DFT results

monoclinic ordered Mg0.8Zn0.1Cd0.1O (space group P2/m, no. 10)
functional: PBE
average distance d_avg from Cd to the 6 nearest atoms: 2.302 Å
average distance d_avg from Zn to the 6 nearest atoms: 2.219 Å